Simulation summary

Within r2SCAN+rVV10, β′-NbRu(111) deposited on trigonal Si3N4(10-10) (remark: this method failed a lab check: work of separation) is found to have an interfacial work of separation of 3.71 J m⁻².
Within r2SCAN+rVV10, perovskite LaLuO3(100) deposited on rhombohedral NaHoS2(10-14) is found to have an interfacial work of separation of 1.06 J m⁻², a shortest nearest-neighbor distance across the interface of 2.15 Å and an interfacial dipole of -0.367 eV.
cubic KTaO3(110) deposited on tetragonal CuGaSe2(110) was studied in r2SCAN+rVV10, where its interfacial work of separation equals 0.890 J m⁻², its shortest nearest-neighbor distance across the interface equals 1.90 Å and its interfacial dipole equals -1.36 eV.
Within r2SCAN+rVV10, rhombohedral Bi2Se3(0001) deposited on cubic MgTe2(100) is found to have an interfacial work of separation of 0.222 J m⁻², a shortest nearest-neighbor distance across the interface of 3.28 Å and an interfacial dipole of 0.0261 eV.
Within r2SCAN+rVV10, R-3m NaRhO2(10-14) on Fd-3m Si(100) is found to have an interfacial work of separation of 2.40 J m⁻², a shortest nearest-neighbor distance across the interface of 1.69 Å and an interfacial dipole of -0.935 eV.
Pm-3m SrMg(100) on Pm-3m Ti3InN(100) was studied in r2SCAN+rVV10, where its interfacial work of separation equals 1.96 J m⁻², its shortest nearest-neighbor distance across the interface equals 2.10 Å and its contact potential difference Φ(SrMg) − Φ(Ti3InN) equals -0.214 eV.
cubic NbO(100) deposited on cubic TiC(100) was studied in r2SCAN+rVV10, where its interfacial work of separation equals 5.05 J m⁻², its shortest nearest-neighbor distance across the interface equals 2.12 Å and its contact potential difference Φ(NbO) − Φ(TiC) equals -1.27 eV.
Cmcm DyCl3(001) on Pm-3m BaSnO3(100) was studied in r2SCAN+rVV10, where its interfacial work of separation equals 0.270 J m⁻², its shortest nearest-neighbor distance across the interface equals 2.86 Å and its interfacial dipole equals -0.315 eV.
Within r2SCAN+rVV10, orthorhombic FeAl3Si2(110) deposited on hexagonal Ru(0001) is found to have an interfacial work of separation of 4.33 J m⁻², a shortest nearest-neighbor distance across the interface of 2.31 Å and a contact potential difference Φ(FeAl3Si2) − Φ(Ru) of -0.617 eV.
Within r2SCAN+rVV10, rhombohedral CdCN2(01-12) deposited on cubic MgSe(100) is found to have an interfacial work of separation of 0.655 J m⁻², a shortest nearest-neighbor distance across the interface of 2.13 Å and an interfacial dipole of -0.773 eV.
Within r2SCAN+rVV10, P63/mmc Er(0001) on R-3m PdCoO2(01-12) is found to have an interfacial work of separation of 4.52 J m⁻², a shortest nearest-neighbor distance across the interface of 2.04 Å and a contact potential difference Φ(Er) − Φ(PdCoO2) of -1.54 eV.
Within r2SCAN+rVV10, rhombohedral RbLaO2(0001) deposited on cubic BaF2(111) is found to have an interfacial work of separation of 0.157 J m⁻², a shortest nearest-neighbor distance across the interface of 2.99 Å and an interfacial dipole of 0.000912 eV.
Within r2SCAN+rVV10, Immm Nb3B4(011) on P63/mmc Dy(0001) is found to have an interfacial work of separation of 4.53 J m⁻², a shortest nearest-neighbor distance across the interface of 2.53 Å and a contact potential difference Φ(Nb3B4) − Φ(Dy) of 2.13 eV.
Within r2SCAN+rVV10, fcc Ni(111) deposited on hexagonal CdSe(10-10) (remark: this method failed a lab check: work of separation) is found to have an interfacial work of separation of 1.47 J m⁻².
Within r2SCAN+rVV10, cubic GaAs(110) deposited on cubic SrTe(100), fit 2 is found to have an interfacial work of separation of 0.359 J m⁻², a shortest nearest-neighbor distance across the interface of 2.83 Å and an interfacial dipole of 0.950 eV.
orthorhombic RuGa2(001) deposited on orthorhombic BaH2(001) was studied in r2SCAN+rVV10, where its interfacial work of separation equals 1.41 J m⁻², its shortest nearest-neighbor distance across the interface equals 1.66 Å and its interfacial dipole equals 2.58 eV.
Within r2SCAN+rVV10, trigonal ZrSe2(0001) deposited on rhombohedral Sb2Te3(0001) is found to have an interfacial work of separation of 0.267 J m⁻², a shortest nearest-neighbor distance across the interface of 3.57 Å and an interfacial dipole of 0.544 eV.
Within r2SCAN+rVV10, rhombohedral KNdS2(0001) deposited on cubic GaAs(111)B, fit 2 is found to have an interfacial work of separation of 0.735 J m⁻², a shortest nearest-neighbor distance across the interface of 2.37 Å and an interfacial dipole of -3.85 eV.
layered LiNbO2(0001) deposited on orthorhombic Ca2Si(001), fit 2 was studied in r2SCAN+rVV10, where its interfacial work of separation equals 0.901 J m⁻², its shortest nearest-neighbor distance across the interface equals 2.37 Å and its interfacial dipole equals -2.05 eV.
monoclinic Ta2Se3(10-1) deposited on bcc Mo(100) was studied in r2SCAN+rVV10, where its interfacial work of separation equals 2.03 J m⁻², its shortest nearest-neighbor distance across the interface equals 2.48 Å and its contact potential difference Φ(Ta2Se3) − Φ(Mo) equals 0.619 eV.
tetragonal Th2N2Te(101) deposited on cubic Ge(111) was studied in r2SCAN+rVV10, where its interfacial work of separation equals 1.10 J m⁻², its shortest nearest-neighbor distance across the interface equals 1.93 Å and its interfacial dipole equals -2.00 eV.
tetragonal FeNi(100) deposited on orthorhombic YGe(010) was studied in r2SCAN+rVV10, where its interfacial work of separation equals 3.25 J m⁻², its shortest nearest-neighbor distance across the interface equals 2.24 Å and its contact potential difference Φ(FeNi) − Φ(YGe) equals 0.0587 eV.
tetragonal V3B2(100) deposited on monoclinic AlGa3N4(010) [wurtzite (11-20)] was studied in r2SCAN+rVV10 (remark: this method failed a lab check: work of separation), where its interfacial work of separation equals 3.25 J m⁻².
Within r2SCAN+rVV10, cubic ScNiBi(110) deposited on monoclinic ZrS3(001) is found to have an interfacial work of separation of 1.16 J m⁻², a shortest nearest-neighbor distance across the interface of 2.19 Å and an interfacial dipole of -1.05 eV.
Within r2SCAN+rVV10, bcc Ta(110) deposited on orthorhombic NdRhO3(001) (remark: this method failed a lab check: work of separation) is found to have an interfacial work of separation of 5.13 J m⁻².
P3121 Se(10-10) on P63/mmc WSe2(0001) was studied in r2SCAN+rVV10, where its interfacial work of separation equals 0.262 J m⁻², its shortest nearest-neighbor distance across the interface equals 3.34 Å and its interfacial dipole equals -0.00372 eV.
cubic InP(110) deposited on c-BN(110) was studied in r2SCAN+rVV10, where its interfacial work of separation equals 0.264 J m⁻², its shortest nearest-neighbor distance across the interface equals 2.11 Å and its interfacial dipole equals -0.550 eV.
Within r2SCAN+rVV10, cubic Ti2C(111) deposited on orthorhombic W2C(010) is found to have an interfacial work of separation of 5.25 J m⁻² and a shortest nearest-neighbor distance across the interface of 2.13 Å.
Within r2SCAN+rVV10, SiO2(001) [I-42d] deposited on β-In2S3(001) is found to have an interfacial work of separation of 0.782 J m⁻², a shortest nearest-neighbor distance across the interface of 2.02 Å and an interfacial dipole of 1.85 eV.
Within r2SCAN+rVV10, monoclinic HfZrO4(001) [ferroelectric hafnia (100)] deposited on rhombohedral AlF3(01-12) is found to have an interfacial work of separation of 1.84 J m⁻², a shortest nearest-neighbor distance across the interface of 1.83 Å and an interfacial dipole of -1.57 eV.
I41/amd Sn(100) on P6/mmm Li3N(11-20) was studied in r2SCAN+rVV10 (remark: this method failed a lab check: work of separation), where its interfacial work of separation equals 1.38 J m⁻².
Within r2SCAN+rVV10, cubic BaNbO3(100) deposited on tetragonal Pb2ZrTiO6(110) [perovskite (100)] (remark: this method failed a lab check: work of separation) is found to have an interfacial work of separation of 2.74 J m⁻².